DFT results

BLYP predicts that the (100) PdRh2 surface (I4/mmm) (4.0 Å film) (remark: doubtful: it includes the strain energy of another functional's geometry) has a surface energy γ of 1.37 J m-2.